{"compound": "monoclinic AlAu4Ag4", "space_group": "Cm", "method": "r²SCAN", "average distance from Ag to its 12 nearest neighbors [angstrom]": 2.898, "average distance from Au to its 12 nearest neighbors [angstrom]": 2.897}
{"compound": "monoclinic Ga5Cu6Sc3", "space_group": "C2/m", "system": "neutral scandium-site vacancy (12-fold site), supercell of 28 atoms", "method": "r²SCAN", "density of states N(E) averaged over approximately E_F ± 0.4 eV [states/eV per atom]": 0.451}